Calculated properties

[DFT-r2SCAN] BaCu2P4 (Fddd), neutral Cu vacancy (V_Cu), Cu-rich conditions: defect formation energy (no ionic relaxation) = 0.80 eV, ΔM_tot = 0.0 μB
[DFT-r2SCAN] 312 MAX phase Ti3GeC2, neutral C vacancy (V_C), C-rich conditions: defect formation energy (no ionic relaxation) = 3.06 eV, ΔM_tot = 0.0 μB
[DFT-r2SCAN] Y2Ir2O7 (Fd-3m), neutral Y vacancy, Y-rich: defect formation energy (no ionic relaxation) = 11.45 eV, ΔM_tot = -4.9 μB
[DFT-r2SCAN] CaCu2O3 (Pmmn), neutral Ca vacancy (V_Ca), Ca-rich conditions: defect formation energy (no ionic relaxation) = 8.56 eV, ΔM_tot = 0.0 μB
[DFT-r2SCAN] TiSn9O20 (C2/m), neutral O vacancy (V_O), 4g site at (0, 0.3, 0), under O-rich conditions: defect formation energy (no ionic relaxation) = 5.00 eV, ΔM_tot = 0.0 μB
[DFT-r2SCAN] Y6MoO12 (R-3), neutral O vacancy (V_O), at (0.04, 0.18, 0.89), Wyckoff 18f, μ_O at the O-rich limit: defect formation energy (no ionic relaxation) = 5.84 eV, ΔM_tot = 0.0 μB
[DFT-r2SCAN] Ba2Nb5O9 (P4/mmm), neutral Nb vacancy (V_Nb), Wyck. 2h, x/a = 0.5, y/b = 0.5, z/c = 0.34, Nb-rich chemical potentials: defect formation energy (no ionic relaxation) = 4.25 eV, ΔM_tot = 0.0 μB
[DFT-r2SCAN] Sr3SeF3 (R-3), neutral Sr vacancy (V_Sr), Sr-rich conditions: defect formation energy (no ionic relaxation) = 3.33 eV, ΔM_tot = 2 μB